Calculated properties

LDA on r2SCAN+rVV10 geometries run on unsupported 6-cation-layer (110) slab cleaved from ferroelectric o-HfO2 (Pca21), polar axis c, bare (remark: not checked against measurements) finished: surface formation energy (mean of both faces) = 1.86 J/m^2, energy measured from that of the bulk P21/c monoclinic structure = 753.0 meV per cation, E_rel of the parent crystal (reference: bulk monoclinic P21/c) = 48.6 meV per cation, magnitude of the vacuum-level offset between the two faces = 0.00 eV
HSE06 on r2SCAN geometries run on amorphous InGaZnO4 of low density (4.75 g/cm³), O atom (bonded to 4 In; 3.87 Å from the defect) at interstitial H (charge +1; as a hydroxyl; nearest metals In at 2.6 Å, In at 2.6 Å, In at 3.0 Å, Ga at 3.0 Å and Zn at 3.3 Å) (remark: such values missed their lab check; a learned potential made the glass) finished: NQCC C_Q for ¹⁷O = 2.45 MHz
HSE06 run on HfZrO4 [Pc], interstitial nitrogen (N_i), polar orthorhombic phase, Hf and Zr in alternate (001) planes, charge 0, spin 1/2, about C1 symmetry, nucleus: Zr with 7 O at 2.02 to 2.25 Å and 1 N at 2.89 Å, 2.89 Å from the atom with the most spin (remark: the isotropic part lacks core polarization) finished: anisotropic component (A∥ − A_iso)/2 of the ⁹¹Zr hyperfine tensor = -1.70 MHz
rev-vdW-DF2//r2SCAN+rVV10 run on bare Mo(110) surface, reaction Cu(acac)2 → Cu(acac)* + acac* (dissociative adsorption), 1.12 nm² cell (remark: not checked against measurements) finished: energy of the product relative to the separated reactants = -5.73 eV